| compound | space group | theory | remark | highest phonon wavenumber at q = 0 (without LO–TO splitting) [cm^-1] |
|---|---|---|---|---|
| ordered In0.8Al0.2P0.2Sb0.8 | R3m | DFT-PBEsol | without LO-TO splitting | 314 |
| V6SnGe | Pm-3 | DFT-PBEsol | without LO-TO splitting | 278 |
| Br2GeLa2 | P-3m1 | PET-OMAD-S+D3(BJ) (machine-learned potential) | doubtful: it relaxed to a cell whose proportions differ from the given one's by over 8%; without LO-TO splitting | 163 |
| ordered PbHgS1.75Se0.25 | P3m1 | MACE-MPA-0 (machine-learned potential) | without LO-TO splitting | 241 |
| BeZn3SeTe3 | Amm2 | MACE-MPA-0+D3(BJ) (machine-learned potential) | without LO-TO splitting | 495 |
| Cd3GeO | Pm-3m | DFT-PBEsol | without LO-TO splitting | 328 |
| Hf2MoCd | P4/mmm | MACE-MPA-0 (machine-learned potential) | without LO-TO splitting | 171 |
| Co3MnPd2 | C2/m | DFT-HSE06 | without LO-TO splitting | 245 |
| FeLa2RuSi4 | Amm2 | PET-OMat-S (machine-learned potential) | without LO-TO splitting | 427 |
| BaNiGe2 | Cmcm | DFT-HSE06 | without LO-TO splitting | 225 |
| CoCu3Pd2Sn6 | P3m1 | MACE-MPA-0 (machine-learned potential) | without LO-TO splitting | 205 |
| BaCuP2Sr | Cmc21 | SevenNet-l3i5 (machine-learned potential) | without LO-TO splitting | 265 |